DFT results

compound, space group, case, theory, cell volume per atom [A^3/atom]
ordered GaTe0.5Se0.5, P-3m1, ordered P-3m1 structure with 0% unlike-atom pairs, DFT-LDA, 26.1
Ti5Ta, P-62m, -2.4% uniaxial strain along [0001], HSE06 hybrid DFT, 17.2